Computed values

compound & symmetry & system & functional & remark & result \\
\hline
InTa$_{3}$ & P4/mmm, tetragonal & - & vdW-DF3-opt1 & - & volume 18.5 Å³/atom \\
GaRhSr & P4/nmm, tetragonal & -0.75% biaxial strain parallel to (001) & r2SCAN+SOC & - & calculated band gap 0.00 eV \\
C$_{6}$Si$_{3}$TaZr$_{2}$ & P3m1, trigonal & - & rMS-RPBEl & doubtful: the average over energy may be far from the value at the Fermi level itself, and can even change the other way & density of states within about 0.4 eV of the Fermi level 0.234 states/eV per atom \\
HgSSe$_{2}$Zn$_{2}$ & P3m1, trigonal & - & GGA-PBEsol & without LO-TO splitting & highest zone-center phonon frequency 303 cm-1 \\
Ge$_{12}$Si$_{3}$Sn & P3m1, trigonal & - & SCAN & - & formation energy 0.05 eV/atom \\
Mo2RhAl9 & P312 & - & AM05 & - & density of states within about 0.4 eV of the Fermi level 0.351 states/eV per atom \\
FeMnSe$_{2}$ & P$\bar{4}$m2, tetragonal & - & HSE & doubtful: it includes the strain energy of another functional's geometry & formation energy -0.22 eV/atom \\
Al$_{4}$Ga$_{3}$InN$_{8}$ & R3m, rhombohedral & - & HSE & - & volume 11.4 Å³/atom \\
In$_{2}$S$_{5}$Te & P1, triclinic & - & MVS & - & mean electron effective mass 1.00 m_e \\
Y2ScInN4 & Cmmm & at 4 GPa & r²SCAN & doubtful & mean electronic relative permittivity 8.508; long-wavelength refractive index (mean over directions) 2.917 \\
AgTi & Pmma, orthorhombic & +1.2% biaxial strain parallel to (010) & PBEsol+DMFT & - & largest lasting moment of a d shell in the paramagnet 0.655 μB; largest instantaneous moment of a d shell 1.796 μB; mass enhancement of the quasiparticles 1.605 \\
Au$_{3}$Hg$_{2}$In$_{3}$Te$_{8}$ & P$\bar{4}$, tetragonal & - & r²SCAN & without LO-TO splitting & highest zone-center phonon frequency 165 cm-1 \\